[PBEsol] YAlO3 perovskite, Pnma cell relaxed at zero pressure then held fixed, pseudocubic frame with a ≤ b ≤ c, single-domain state at 0 K (remark: not checked against measurements): ΔD/(ε0 ΔE) along c between E = ±1 MV/cm = 17.1, ΔPc at 1 MV/cm = 1.43 μC cm⁻², ESD at 1 MV/cm along c = 0.72 J/cm³
[PBEsol] rutile TiO2 with 1 Ge for Ti in 8 formula units, (101) film clamped to the lattice of IrO2, space group P-1, the ideal rutile cell's axes, single domain at 0 K and fixed strain (remark: the same calculation in r2SCAN+rVV10 missed its lab check; undoped rutile TiO2 comes out much too soft): cross-plane relative permittivity εr from the D–E chord between ±1 MV/cm = 158, out-of-plane induced polarization at 1 MV/cm = 13.89 μC cm⁻², capacitive energy density at 1 MV/cm (E ⊥ film plane) = 6.55 J/cm³
[r2SCAN+rVV10 with PBEsol's Born charges and ε∞] rutile TiO2 with 2 Al for Ti and 1 O vacancy in 16 formula units, lowest arrangement found, (001) film at -1% biaxial strain, space group Fmm2, the ideal rutile cell's axes a ≤ b, single domain at 0 K and fixed strain (remark: this method missed its lab check; the rutile cell can't hold a distortion that may lower it; functionals disagree on whether it's polar; the cell is polar, so this may be a frozen ferroelectric's response; undoped rutile TiO2 comes out much too soft): cross-plane relative permittivity εr from the D–E chord between ±1 MV/cm = 202, out-of-plane induced polarization at 1 MV/cm = 17.77 μC cm⁻², capacitive energy density at 1 MV/cm (E ⊥ film plane) = 6.78 J/cm³
[PBEsol] 12-formula-unit rutile TiO2 cell containing 3 Sc in place of Ti and 1 more in interstitial positions, lowest in energy of the configurations sampled, zero-stress P1 structure, undistorted rutile axes a ≤ b, monodomain at 0 K with strain held fixed (remark: the same calculation in r2SCAN+rVV10 missed its lab check; the rutile cell can't hold a distortion that may lower it; undoped rutile TiO2 comes out much too soft): ΔD/(ε0 ΔE) along c between E = ±1 MV/cm = 78.6, field-induced polarization at 1 MV/cm along c (stiffer field polarity) = 6.65 μC cm⁻², dielectric energy density at 1 MV/cm along the stiffer of the ±c directions = 3.29 J/cm³, field-induced polarization at 1 MV/cm along c (softer field polarity) = 7.09 μC cm⁻², volumetric energy density stored on charging to 1 MV/cm along c with the softer bias polarity = 3.56 J/cm³
[r2SCAN+rVV10 with PBEsol's Born charges and ε∞] coherent, periodic (001) multilayer of perovskite-phase SrTiO3 and LaAlO3, 1 and 1 cation planes in turn, stress-free, space group P4bm, pseudocubic axes a ≤ b, single domain at 0 K and fixed strain (remark: this method missed its lab check; omits the quantum motion that keeps real SrTiO3 non-polar): mean out-of-plane relative permittivity over a field sweep of ±1 MV cm⁻¹ = 26.7, polarization induced by 1 MV/cm (normal to the layers, in the stiffer sense) = 2.27 μC/cm², energy density stored at 1 MV/cm (normal to the layers, in the stiffer sense) = 1.12 J/cm³, polarization induced by 1 MV/cm (normal to the layers, in the softer sense) = 2.28 μC/cm², energy density stored at 1 MV/cm (normal to the layers, in the softer sense) = 1.14 J/cm³
[r2SCAN+rVV10 with PBEsol's Born charges and ε∞] anatase TiO2 with 1 Ga for Ti and 1 Sb for Ti in 8 formula units, lowest arrangement found, stress-free, space group P-42m, the ideal anatase cell's axes a ≤ b, single domain at 0 K and fixed strain (remark: this method missed its lab check): dielectric constant along b between fields of ±1 MV/cm = 40.6, change in polarization along b on applying 1 MV/cm = 3.51 μC cm⁻², Wst (1 MV/cm, E ∥ b) = 1.75 J/cm³
[PBEsol] (Mg + Ta)-doped rutile TiO2 (8-f.u. cell, Ti sites substituted with 1 Mg and 2 Ta), energetically preferred among the configurations studied, no residual stress, space group No. 44 (Imm2), a ≤ b (ideal rutile host axes), monodomain at 0 K with strain held fixed (remark: the same calculation in r2SCAN+rVV10 missed its lab check; functionals disagree on how polar it is; the cell is polar, so this may be a frozen ferroelectric's response; undoped rutile TiO2 comes out much too soft): ΔD/(ε0 ΔE) along c between E = ±1 MV/cm = 175, ΔPc at 1 MV/cm = 15.43 μC cm⁻², ESD at 1 MV/cm along c = 6.83 J/cm³
[PBEsol] rutile-type TiO2 with 2 substitutional Ga on the Ti sublattice and 1 vacancy on the O sublattice per 8-formula-unit cell, lowest-energy configuration found, (101) film epitaxially strained to IrO2, space group P1, ideal rutile axes, single domain at 0 K and constant strain (remark: the same calculation in r2SCAN+rVV10 missed its lab check; for one orientation of the dopants; undoped rutile TiO2 comes out much too soft): cross-plane relative permittivity εr from the D–E chord between ±1 MV/cm = 87.5, polarisation response to a 1 MV/cm field normal to the film, in the less polarisable sense = 6.85 μC cm⁻², capacitive energy density at 1 MV/cm (E ⊥ film plane, stiffer bias direction) = 3.33 J/cm³
[LDA] rutile TiO2 with 1 Ga for Ti and 1 P for Ti in 8 formula units, lowest arrangement found, stress-free, space group P1, the ideal rutile cell's axes a ≤ b, single domain at 0 K and fixed strain (remark: the same calculation in r2SCAN+rVV10 missed its lab check; functionals give different space groups; the cell is polar, so this may be a frozen ferroelectric's response; undoped rutile TiO2 comes out much too soft): dielectric constant along b between fields of ±1 MV/cm = 82.4, electric-field-induced polarisation at 1 MV/cm along the stiffer of +b and −b = 6.14 μC cm⁻², b-axis energy storage density (ESD) at 1 MV/cm in the stiffer sense = 2.97 J/cm³, induced polarization along b at 1 MV/cm for the field polarity with the larger response = 8.26 μC cm⁻², ESD at 1 MV/cm along b (softer bias polarity) = 3.09 J/cm³
[r2SCAN+rVV10 with PBEsol's Born charges and ε∞] perovskite-phase SrHfO3 with 2 lanthanum substituted for strontium and 1 strontium vacancy for every 8 formula units, stress-free Pm cell, most stable ordering found, pseudocubic frame with a ≤ b ≤ c, single-domain state at 0 K, strain held fixed (remark: not checked against measurements): dielectric constant along b between fields of ±1 MV/cm = 28.7, electric-field-induced polarisation at 1 MV/cm along the stiffer of +b and −b = 2.43 μC cm⁻², b-axis energy storage density (ESD) at 1 MV/cm in the stiffer sense = 1.20 J/cm³, induced polarization along b at 1 MV/cm for the field polarity with the larger response = 2.48 μC cm⁻², ESD at 1 MV/cm along b (softer bias polarity) = 1.24 J/cm³
[r2SCAN+rVV10 with PBEsol's Born charges and ε∞] perovskite SrTiO3:Ba (3 Ba_Sr per 4 f.u.), lowest arrangement found, (001) film at -1% biaxial strain, space group Pm, pseudocubic axes a ≤ b, single domain at 0 K and fixed strain (remark: this method missed its lab check; functionals give different space groups; for one orientation of the dopants; the cell is polar, so this may be a frozen ferroelectric's response; omits the quantum motion that keeps real SrTiO3 non-polar): cross-plane relative permittivity εr from the D–E chord between ±1 MV/cm = 35.3, polarisation response to a 1 MV/cm field normal to the film, in the less polarisable sense = 2.84 μC cm⁻², capacitive energy density at 1 MV/cm (E ⊥ film plane, stiffer bias direction) = 1.41 J/cm³
[LDA] (100)-oriented TiO2/SnO2 superlattice in the rutile structure, 3 and 3 cation planes in turn, stress-free, space group P2, the ideal rutile cell's axes, single domain at 0 K and fixed strain (remark: the same calculation in r2SCAN+rVV10 missed its lab check; the cell is polar, so this may be a frozen ferroelectric's response; undoped rutile TiO2 comes out much too soft): mean out-of-plane relative permittivity over a field sweep of ±1 MV cm⁻¹ = 21.3, out-of-plane ΔP at E = 1 MV/cm = 1.80 μC cm⁻², capacitive energy density with an electric field of 1 MV/cm across the layers = 0.90 J/cm³